## ordered CrHf₀.₅Zr₀.₅N₂ in R3m
MACE-MPA-0 (machine-learned potential) results
E_f: -1.1 eV atom⁻¹